Task: estimate the r2SCAN+rVV10 result for wurtzite ZnO doped with 50% Mg on the cation sites ((0001) film, biaxial strain ε = -3%, one quasi-random cation arrangement in a Zn$_{24}$Mg$_{24}$O$_{48}$ cell).
Answer: mean Z*$_⊥$(Zn), perpendicular to c 1.93 e, average Born effective charge of Zn, ∥ c 2.05 e, mean Z*$_⊥$(Mg), perpendicular to c 1.87 e, average Born effective charge of Mg, ∥ c 1.92 e, mean Z*$_⊥$(O), perpendicular to c -1.90 e and average Born effective charge of O, ∥ c -1.98 e